Computed values

At the r2SCAN+U level, GeVO4 [I41md, tetragonal] shows a magnetization M of 0.00 μ_B/atom.
According to DFT-r2SCAN, the (112) surface of Ni5Pt3 [P4/mmm] has a F adsorption energy (r2SCAN) of -0.65 eV.
According to DFT-r2SCAN, the (010) surface plane of maleevite (BaSi2B2O8) has a surface energy σ of 0.88 J m⁻².
According to DFT-r2SCAN, a (0001)-oriented Li6Nb7O14 surface [P63/m, hexagonal] (remark: on (0001), O next to Li, H to Li and O) has a dissociation barrier of adsorbed H2O (r2SCAN) of 0.10 eV.